{"compound": "CsLi4O8Rb3Si2", "space_group": "P1, #1", "method": "DFT (r2SCAN)", "mean distance from Cs to its 5 nearest neighbours [Å]": 3.056}